{"formula": "VW4Si3", "sg": "I4/mcm", "xc": "r2SCAN", "lattice constant a [Å]": 9.608, "unit-cell parameter c [Å]": 4.820, "calculated density [g/cm³]": 12.99, "mean NN distance [Å]": 2.506, "minimum distance between any two atoms [Å]": 2.410}
{"formula": "Y5RhAu4(110) surface", "sg": "P4/mmm", "case": "9.9 Å thick", "xc": "HSE06", "remark": "doubtful: it includes the strain energy of another functional's geometry", "specific surface energy [J m⁻²]": 1.03}
{"formula": "1T-Ta2CS2", "sg": "P-3m1", "case": "sheet, 3 layers", "xc": "r2SCAN+rVV10", "electronic density of states near the Fermi level (within about 0.2 eV) [states/eV per atom]": 0.264}
{"formula": "Nb6Mo5Ru(001) surface", "sg": "Immm", "case": "13.5 Å thick", "xc": "HSE06", "vacuum work function [eV]": 4.54}
{"formula": "Ti3Fe4P4", "sg": "Immm", "case": "Mo-for-Ti substitution (6-fold site), 1 out of 9", "xc": "r2SCAN", "substitutional energy [eV]": 1.65}
{"formula": "TcP3", "sg": "Pnma", "xc": "HSE06", "calculated E_g^dir [eV]": 0.957}
{"formula": "TiMo5Al2", "sg": "R-3m", "case": "neutral Mo-site vacancy (next to 4 Al, 9 Mo and 1 Ti), 32-atom host supercell, chemical potentials taken from the elemental phases", "xc": "r2SCAN", "remark": "doubtful", "formation enthalpy [eV]": 0.51}
{"formula": "MgGa2HfO6", "sg": "R3", "xc": "MACE-MPA-0 (machine-learned potential)", "Voigt–Reuss–Hill shear modulus [GPa]": 70.35, "Young's modulus E in the Hill approximation [GPa]": 183.9, "elastic stiffness coefficient c11 [GPa]": 285.8, "elastic stiffness coefficient c12 [GPa]": 133.7, "elastic stiffness coefficient c13 [GPa]": 89.34, "elastic stiffness coefficient c33 [GPa]": 244.5}
{"formula": "Mg3VRh4", "sg": "P4/mmm", "xc": "r2SCAN", "lattice constant a [Å]": 3.053, "unit-cell parameter c [Å]": 12.37, "calculated density [g/cm³]": 7.712, "mean NN distance [Å]": 2.617, "minimum distance between any two atoms [Å]": 2.582}
{"formula": "1T-tantalum(IV) telluride", "sg": "P-3m1", "case": "two-dimensional crystal, number of layers: 4", "xc": "LDA", "vacuum work function [eV]": 4.67}
{"formula": "Ti4Nb4Ir", "sg": "I4/mmm", "xc": "PBEsol", "calculated band gap E_g [eV]": 0.00}
{"formula": "MgTl2MnF6", "sg": "Fm-3m", "case": "O-for-F substitution, 1 out of 18", "xc": "r2SCAN+rVV10", "substitutional energy [eV]": 2.35}
{"formula": "MoSi3C4", "sg": "P1", "case": "neutral C vacancy (site 2 of 4), 32-atom cell", "xc": "SCAN+rVV10", "remark": "doubtful: the cells may differ in a second way, such as a distortion that only some of them made, so their differences needn't come from the stated change", "electronic density of states near the Fermi level (within about 0.4 eV) [states/eV per atom]": 0.249}
{"formula": "PtNiCu2", "sg": "P4mm", "xc": "WC", "electronic density of states near the Fermi level (within about 0.4 eV) [states/eV per atom]": 1.097}
{"formula": "CdSn2S3", "sg": "Imm2", "case": "two-dimensional crystal, 1L", "xc": "LDA", "ionization potential (IP) [eV]": 4.75}
{"formula": "Hf3O", "sg": "P6322", "case": "(11-20) surface, 8.3 Å film", "xc": "MACE-MPA-0 (machine-learned potential)", "specific surface energy [J m⁻²]": 2.13}
{"formula": "ZnInGeAs3(010) surface", "sg": "Cm", "case": "4.1 Å thick", "xc": "HSE06", "ionization potential (IP) [eV]": 5.52}
{"formula": "Nb4ZnAlC2", "sg": "P-6m2", "case": "neutral Nb vacancy (site 1 of 2), 32-atom cell", "xc": "r2SCAN+SOC", "electronic density of states near the Fermi level (within about 0.4 eV) [states/eV per atom]": 0.403}
{"formula": "Sc2C3N6", "sg": "C2/m", "xc": "r2SCAN", "lattice constant a [Å]": 13.62, "b [Å]": 3.507, "unit-cell parameter c [Å]": 5.061}
{"formula": "Rh7Al", "sg": "Fm-3m", "case": "Au-for-Rh substitution (next to 2 Al and 10 Rh), 1 out of 28", "xc": "r2SCAN+SOC", "remark": "doubtful", "substitutional energy [eV]": 0.56}
{"formula": "niobium monoarsenide", "sg": "I41md", "xc": "r2SCAN", "calculated gap between the highest occupied and lowest unoccupied levels [eV]": 0.000}
{"formula": "Sc4FeGa3", "sg": "P4/mmm", "xc": "PET-OMat-S (machine-learned potential)", "volume [Å³/atom]": 18.0}
{"formula": "Cu3TaS3Te", "sg": "R3m", "case": "neutral S-site vacancy, cell size N_atoms = 32", "xc": "HSEsol", "calculated max. energy gap near E_F [eV]": 1.944, "calculated gap between the highest occupied and lowest unoccupied levels [eV]": 1.944}
{"formula": "IrCu3(100) surface", "sg": "P4/nmm", "case": "6.7 Å thick", "xc": "PBEsol", "vacuum work function [eV]": 4.74}
{"formula": "Pd2NiAu(11-20) surface", "sg": "R-3m", "case": "5.5 Å thick", "xc": "EAM (force field)", "specific surface energy [J m⁻²]": 1.54}
{"formula": "MgLa2GeO6", "sg": "R-3", "case": "Nb substituting for Ge, 1 in 4", "xc": "LDA", "M_tot per cell [μ_B]": 0.999, "largest local magnetic moment (spin contribution) [μ_B]": 0.573}
{"formula": "AlTiSiN(11-20) surface", "sg": "P63mc", "case": "7.1 Å thick", "xc": "SOGGA", "remark": "doubtful: the cells may differ in a second way, such as a distortion that only some of them made, so their differences needn't come from the stated change", "electronic density of states near the Fermi level (within about 0.2 eV) [states/eV per atom]": 0.478}
{"formula": "TiWCoPt", "sg": "Pmmm", "xc": "HSE06", "electronic density of states near the Fermi level (within about 0.4 eV) [states/eV per atom]": 0.632}
{"formula": "TaSn2(100) surface", "sg": "Fddd", "case": "4.2 Å thick", "xc": "HSE06", "electronic density of states near the Fermi level (within about 0.2 eV) [states/eV per atom]": 0.648}
{"formula": "zinc telluride", "xc": "DSH", "calculated max. energy gap near E_F [eV]": 2.683, "calculated gap between the highest occupied and lowest unoccupied levels [eV]": 2.683, "lab value": "band gap 2.26 eV (cubic, 300 K)"}
{"formula": "Ba4SrAu(010) surface", "sg": "P21/m", "case": "12.5 Å thick", "xc": "BLYP+D3(BJ)", "remark": "doubtful: it includes the strain energy of another functional's geometry", "specific surface energy [J m⁻²]": 0.65}
{"formula": "ordered PtGe0.5Sn0.5", "sg": "Pmmn", "xc": "PBEsol", "volume [Å³/atom]": 18.4}